crystal; symmetry; theory; remark; magnetic moment [μ_B/atom]
Sr₂YO₃ (strontium yttrium oxide); No. 71; r2SCAN meta-GGA; -; 0.00
CaMg₂P₂ (calcium magnesium phosphide); No. 164; HSE06 hybrid DFT; -; 0.00
Pr₂Ni₂Cd intermetallic; No. 65; r2SCAN meta-GGA; 4f moments left out; 0.00
K₄SeCl₂; No. 141; r²SCAN+rVV10; -; 0.00
Zr₄CuN₂ (zirconium copper nitride); No. 139; r2SCAN meta-GGA; the magnetic order is undecided; 0.00
MgHf₃N₄ (magnesium hafnium nitride); No. 221; r²SCAN+rVV10; -; 0.00
ScHf2N3; P-3m1; DFT (PBEsol); -; 0.00
Y₃SnTe₂ (yttrium tin telluride); No. 15; r²SCAN+rVV10; -; 0.00
La11Au12SnBi16; P-4; HSEsol; -; 0.00
Lu₂CdSe₄ (lutetium cadmium selenide); No. 227; r2SCAN meta-GGA; -; 0.00
Hf₁₅NbC₈N₈; No. 1; r2SCAN meta-GGA; -; 0.00
cubic Laves phase lanthanum dialuminide; -; r2SCAN meta-GGA; -; 0.00
La16OsPd15Sb32; I-42m; r²SCAN+rVV10; -; 0.00
CaLaGa₃O₇ (calcium lanthanum gallium oxide); No. 4; r2SCAN meta-GGA; -; 0.00
LiY₂Zn₁₆ intermetallic; No. 160; r²SCAN+rVV10; -; 0.00
digallium triselenide (Ga₂Se₃); No. 166; r²SCAN+D4; -; 0.00